Computed values

monoclinic HfO2, La at the Hf position neighboring Lu at the Hf position
functional: HSE06
remark: the host may rearrange around La_Hf–Lu_Hf(0)
metastable (0/−) defect level above the top of the valence band: 1.27 eV
metastable (0/−) defect level below the bottom of the conduction band: 4.42 eV

baddeleyite (ZrO2), Cl at the O position neighboring a H interstitial
functional: HSE06
metastable (+/0) defect level above the top of the valence band: 3.01 eV
metastable (+/0) defect level below the bottom of the conduction band: 2.20 eV